At the revPBE level, a neutral H interstitial in rock-salt ZrN (Fm-3m) (32-atom cell, Zr-rich) (remark: doubtful: it includes the strain energy of another functional's geometry) shows a formation energy of 1.56 eV.